Ga3 Rh1 Sc4 (Pmm2) was studied in r2SCAN meta-GGA, where its mean Bader basin volume (Sc) equals 12.2 Å³, its mean Bader basin volume (Rh) equals 27.1 Å³ and its mean Bader basin volume (Ga) equals 25.4 Å³.
Within r2SCAN meta-GGA, F11 In1 Ta2 (Ibam) is found to have a mean Bader basin volume (In) of 29.4 Å³, a mean Bader basin volume (Ta) of 8.8 Å³ and a mean Bader basin volume (F) of 15.1 Å³.